According to HSE06 on r2SCAN geometries, an O atom (bonded to 1 In and 3 Zn; 3.11 Å from the defect) at interstitial H (charge -1; as H on metal; nearest metals Zn at 1.7 Å, In at 2.0 Å, In at 2.6 Å, Zn at 3.0 Å and Ga at 3.1 Å) in a-InGaZnO (In:Ga:Zn = 1:2:1) (remark: such values missed their lab check; a learned potential made the glass; usually not the lowest form at this charge) has a quadrupole coupling C_Q of ¹⁷O of -1.79 MHz. At the DFT (r2SCAN) level, an O atom (bonded to 3 Ga; 3.64 Å from the defect) at interstitial H (charge +1; as a hydroxyl; nearest metals Ga at 2.5 Å, Ga at 2.7 Å, In at 2.8 Å, Ga at 3.3 Å and Ga at 3.9 Å) in low-density a-InGaZnO4 (ρ = 4.75 g/cm³) (remark: such values missed their lab check; a learned potential made the glass; includes a lasting rearrangement of the glass) shows a quadrupole coupling C_Q of ¹⁷O of 5.78 MHz and a field-gradient asymmetry η of 0.02. At the DFT (r2SCAN) level, an O atom (bonded to 3 In; 3.46 Å from the defect) at interstitial H (charge +1; as a hydroxyl; nearest metals In at 2.5 Å, In at 2.6 Å, In at 2.7 Å, In at 2.9 Å and In at 3.0 Å) in amorphous In-Zn oxide (In:Zn = 5:1) (remark: such values missed their lab check; a learned potential made the glass) shows a quadrupole coupling C_Q of ¹⁷O of 4.79 MHz and a field-gradient asymmetry η of 0.12. According to DFT (r2SCAN), an O atom (bonded to 3 Zn at 1.84 to 1.91 Å) in amorphous Ga-Zn oxide (Ga:Zn = 1:1) (defect-free, quenched sample 2) (remark: such values missed their lab check; a learned potential made the glass) has a quadrupole coupling C_Q of ¹⁷O of 4.97 MHz and a field-gradient asymmetry η of 0.08. According to DFT (r2SCAN), an O atom (bonded to 3 In and 1 Zn; 1.73 Å from the defect) at interstitial H (charge -1; as a hydroxyl; nearest metals In at 2.5 Å, In at 2.6 Å, In at 2.7 Å, Zn at 2.8 Å and In at 2.8 Å) in a-InGaZnO (In:Ga:Zn = 3:1:1) (remark: such values missed their lab check; a learned potential made the glass; metals trap two of the electrons, and in HSE06 such forms are almost never as stable as charge +1; includes a lasting rearrangement of the glass) has a quadrupole coupling C_Q of ¹⁷O of -3.52 MHz and a field-gradient asymmetry η of 0.65. At the LAK on r2SCAN geometries level, an O atom (bonded to 2 In and 2 Zn; 3.18 Å from the defect) at interstitial H (charge +1; as a hydroxyl; nearest metals Zn at 2.3 Å, Zn at 2.5 Å, In at 2.6 Å, Zn at 2.9 Å and In at 2.9 Å) in amorphous In-Zn oxide (In:Zn = 1:1) (remark: such values missed their lab check; a learned potential made the glass) shows a quadrupole coupling C_Q of ¹⁷O of -1.97 MHz. According to DFT (r2SCAN), an O atom (bonded to 3 In; 3.36 Å from the defect) at interstitial H (charge +1; as a hydroxyl; nearest metals In at 2.5 Å, In at 2.7 Å, In at 2.7 Å, In at 2.7 Å and Zn at 2.7 Å) in a-InGaZnO (In:Ga:Zn = 2:2:1) (remark: such values missed their lab check; a learned potential made the glass; includes a lasting rearrangement of the glass) has a quadrupole coupling C_Q of ¹⁷O of 2.98 MHz and a field-gradient asymmetry η of 0.73. At the DFT (r2SCAN) level, an O atom (bonded to 1 In and 2 Ga; 2.75 Å from the defect) at an O vacancy holding one H (charge +1; as H on metal; the missing O was bonded to 4 In; nearest metals In at 2.1 Å, In at 2.3 Å, In at 2.3 Å, In at 2.5 Å and Ga at 3.5 Å) in amorphous In-Ga-Zn oxide (In:Ga:Zn = 3:1:2) (remark: such values missed their lab check; a learned potential made the glass) shows a quadrupole coupling C_Q of ¹⁷O of 5.59 MHz and a field-gradient asymmetry η of 0.22. At the HSE06 on r2SCAN geometries level, an O atom (bonded to 3 Ga at 1.85 to 2.03 Å) in amorphous In-Ga oxide (In:Ga = 1:5) (defect-free, quenched sample 1) (remark: such values missed their lab check; a learned potential made the glass) shows a quadrupole coupling C_Q of ¹⁷O of 3.45 MHz. According to DFT (r2SCAN), an O atom (bonded to 3 In and 1 Zn; to 2 In and 2 Zn without the defect; 2.56 Å from the defect) at interstitial H (charge -1; as a hydroxyl; nearest metals Zn at 2.4 Å, Zn at 2.5 Å, In at 2.6 Å, In at 2.6 Å and In at 2.8 Å) in amorphous In-Zn-O with In:Zn = 1:2 (remark: such values missed their lab check; a learned potential made the glass; it may ionize in a larger cell; metals trap two of the electrons, and in HSE06 such forms are almost never as stable as charge +1; includes a lasting rearrangement of the glass) has a quadrupole coupling C_Q of ¹⁷O of 1.81 MHz and a field-gradient asymmetry η of 0.81. According to DFT (r2SCAN), an O atom (bonded to 1 In and 2 Ga at 1.86 to 2.19 Å) (the higher in coupling of 2 such) in a-InGaZnO (In:Ga:Zn = 2:1:1) (pristine, quenched model 6) (remark: such values missed their lab check; a learned potential made the glass) has a quadrupole coupling C_Q of ¹⁷O of 5.69 MHz and a field-gradient asymmetry η of 0.74. At the DFT (r2SCAN) level, an O atom (bonded to 3 In and 1 Zn; 3.90 Å from the defect) at interstitial H (charge -1; as a hydroxyl; nearest metals In at 2.3 Å, Zn at 2.4 Å, In at 2.6 Å, In at 2.7 Å and In at 3.4 Å) in a-InGaZnO (In:Ga:Zn = 4:1:1) (remark: such values missed their lab check; a learned potential made the glass; it may ionize in a larger cell; metals trap two of the electrons, and in HSE06 such forms are almost never as stable as charge +1; includes a lasting rearrangement of the glass) shows a quadrupole coupling C_Q of ¹⁷O of 2.12 MHz and a field-gradient asymmetry η of 0.64. At the HSE06 on r2SCAN geometries level, an O atom (bonded to 3 In at 2.11 to 2.21 Å) in a-InGaZnO (In:Ga:Zn = 5:1:3) (pristine, quenched model 1) (remark: such values missed their lab check; a learned potential made the glass) shows a quadrupole coupling C_Q of ¹⁷O of -3.71 MHz. According to r2SCAN with semicore states, an O atom (bonded to 3 Ga at 1.86 to 2.00 Å) in amorphous Ga-Zn-O with Ga:Zn = 5:1 (pristine, quenched model 2) (remark: such values missed their lab check; a learned potential made the glass) has a quadrupole coupling C_Q of ¹⁷O of 4.13 MHz. At the DFT (r2SCAN) level, an O atom (bonded to 2 In and 1 Ga; 2.26 Å from the defect) at interstitial H (charge -1; as a hydroxyl; nearest metals Ga at 2.4 Å, In at 2.6 Å, Ga at 2.9 Å, Ga at 3.0 Å and Ga at 3.1 Å) in amorphous In-Ga oxide (In:Ga = 1:1) (remark: such values missed their lab check; a learned potential made the glass; metals trap two of the electrons, and in HSE06 such forms are almost never as stable as charge +1; includes a lasting rearrangement of the glass) shows a quadrupole coupling C_Q of ¹⁷O of 4.53 MHz and a field-gradient asymmetry η of 0.50. According to LAK on r2SCAN geometries, an O atom (bonded to 3 Ga and 1 Zn; 3.63 Å from the defect) at interstitial H (charge +1; as a hydroxyl; nearest metals Zn at 2.2 Å, Zn at 2.4 Å, Zn at 2.5 Å, Ga at 2.7 Å and Zn at 2.9 Å) in amorphous Ga-Zn-O with Ga:Zn = 2:1 (remark: such values missed their lab check; a learned potential made the glass) has a quadrupole coupling C_Q of ¹⁷O of -3.21 MHz.